First-principles data

α-cristobalite SiO$_{2}$(101) slab terminated by 4.9 single Si–OH groups per nm² of surface, etch step (*O)3Si(OCH3) + HCl(g) → (*O)2SiCl(OCH3) + *OH (HCl breaking the Si-O back bond), 1.63 nm² supercell by r2SCAN+rVV10 (remark: so low a frequency is only rough) => lower bound on the transition state's imaginary frequency 94 cm-1